Formula	Space group	Case	Method	Remark	ΔE_f [eV]
PdSeS	P2_1/c, monoclinic	neutral Se monovacancy, 24-atom cell, from the pure elements	DFT-PBEsol	-	1.6
SnZrSe4	Imma, orthorhombic	neutral Zr-on-Sn antisite, 24-atom cell, from the pure elements	PET-OMat-S (machine-learned potential)	-	-3.1
Mg3NP	Pnma, orthorhombic	neutral P-on-N antisite, 40-atom cell, from the pure elements	DFT-PBE	-	2.6
PbZnPd6	P4/mmm, tetragonal	neutral Zn-on-Pd antisite (site 2 of 2), 32-atom cell, from the pure elements	DFT-r2SCAN	-	-0.8
AgAl	Pmmn	neutral Ag vacancy, under -1.2% of biaxial strain in the (010) plane, 32-atom cell, Ag-rich	DFT-r2SCAN	doubtful: it includes the strain energy of another functional's geometry	0.8
Ru2HfSrSi2	P4mm, tetragonal	neutral Hf monovacancy, 24-atom cell, from the pure elements	revPBE	doubtful: it includes the strain energy of another functional's geometry	1.4
PdPtTe4	P2_1/c, monoclinic	neutral Pd monovacancy, 24-atom cell, from the pure elements	SevenNet-0 (machine-learned potential)	doubtful: it includes the strain energy of another functional's geometry	0.9
Ti2SiGe	P21/m	neutral Ti vacancy (site 4 of 4), 32-atom cell, from the pure elements	PET-OMAD-S (machine-learned potential)	-	2.6